Simulation summary

PET-OMAD-S+D3(BJ) (machine-learned potential) predicts that BaSeBr in Immm, No. 71 (remark: without LO-TO splitting) has a top optical phonon of 268 cm⁻¹.